Compound	Space group	Method	Result
CaLa$_{4}$MgAg$_{4}$	P4/m	DFT (r2SCAN)	volume 29.1 Å³ per atom
B1 ScAs	-	DFT (PBE)	magnetic moment 0.00 μB per atom